First-principles data

NO on fluorinated monoclinic HfO2(001) with F_br at 7.6 nm⁻² (molecular adsorption, coverage 0.95 nm⁻²) was studied in r2SCAN+rVV10 (remark: one of several forms of this termination; the surface is metastable, as it has a lower form), where its d_min(N_ads-Hf_surf) equals 2.47 Å and its largest change in N-O bond length on adsorption equals -0.005 Å.